Calculated properties

DFT (r2SCAN) gives the (011) facet of ordered Sr$_{1.5}$Ca$_{0.5}$Ge [#72] (outermost layer Ge, subsurface Sr, from the bulk band edges) a valence band maximum below the vacuum level of 3.44 eV.
hybrid DFT (HSE06) gives an Y$_\text{Hf}$-Ti$_\text{Hf}$ pair in monoclinic hafnium(IV) oxide [#14] a pairing energy for E$_{F}$ at midgap (positive if bound) of 0.19 eV, a pairing energy for E$_{F}$ at the CBM (positive if bound) of -0.37 eV and a pairing energy for neutral defects (positive if bound) of 0.38 eV.
r2SCAN with HSE06 band edges gives the Mg$_\text{i}$ defect in ZnMg$_{2}$S$_{3}$ [#9] (at the defect's most favorable μ limit) (remark: further charges may be stable) a formation energy for E$_{F}$ in the middle of the band gap of 1.70 eV.
hybrid DFT (HSE06) predicts that a Se$_\text{As}$-B$_\text{Ga}$ pair in zinc blende gallium monoarsenide has a pairing energy for (B$_\text{Ga}$–Se$_\text{As}$)$^{+}$ formed from B$_\text{Ga}^{0}$ + Se$_\text{As}^{+}$ (positive if bound) of -0.24 eV.